Calculated properties

Q: What does HSE06 with independent particles give for Bi6TiO8(PO4)2 (space group C2) (wavelength: 589)?
A: The absorption coefficient at 589 nm on HSE06's bands is 0 per μm, the electronic permittivity by independent particles on HSE06's bands is 4.41 and the Abbe number on HSE06's bands is 26.9.

Q: What does r2SCAN give for cubic Ba6NpO8 (space group Fm-3m) (remark: the magnetic order is undecided)?
A: The largest atomic moment is 2.58 μB and the magnetisation is 0.00 T.

Q: What does r2SCAN, with independent particles give for Sc3MgCu4 (space group P4/mmm)?
A: The film's extinction coefficient k at 193 nm is 2.31, the film's refractive index n at 193 nm is 1.19 and the thickness for an optical density of 3 at 193 nm is 48 nm.

Q: What does DD-r2SCANH with spin-orbit coupling give for Cu2C6N5H4Br (space group Cc)?
A: The calculated band gap is 3.10 eV.

Q: What does r2SCAN give for tetragonal RaTe3O8 (space group P4_2/m)?
A: The electronic permittivity by r2SCAN is 4.76.

Q: What does r2SCAN+rVV10 give for the (211) face of cubic In3GaAs4 (space group P-43m)?
A: The surface energy is 0.53 J/m2.

Task: estimate the time-dependent r2SCAN result for Y2Ir2O7 (space group Fd-3m).
Answer: main peak of electron energy loss by TDDFT 36.5 eV

Task: estimate the Boltzmann transport with scattering in proportion to the density of states (r2SCAN's bands fitted to HSE06's, without spin-orbit coupling) result for cubic Ca6Sn2NF (space group Fm-3m) (temperature: 600, bands: hse06, doping: 19).
Answer: Seebeck coefficient with 10¹⁹ electrons per cm³ at 600 K, with scattering in proportion to the density of states -187 μV/K and Seebeck coefficient with 10¹⁹ holes per cm³ at 600 K, with scattering in proportion to the density of states 256 μV/K

Task: estimate the r2SCAN result for orthorhombic Pr3O4I (space group Cmcm) (remark: 4f moments left out).
Answer: net magnetic moment 0.00 μB/atom

Task: estimate the ensemble Monte Carlo (on r2SCAN's valleys corrected by HSE06) result for orthorhombic Rb2CuTaSe4 (space group Fddd).
Answer: electron mobility along the field by Monte Carlo 7 cm²/(V s), mean energy of electrons at 100 kV/cm 0.043 eV, mean velocity of electrons over their first 50 nm at 100 kV/cm 0.07 10⁷ cm/s and drift velocity of electrons at 100 kV/cm 0.07 10⁷ cm/s

Q: What does r2SCAN give for orthorhombic TiMoB (space group Cmcm)?
A: The phonon-limited resistivity at 300 K is 10.8 μΩ cm.

Q: What does r2SCAN give for rhombohedral Ga2Hf5N3 (space group R-3m)?
A: The net magnetic moment is 0.00 μB/atom.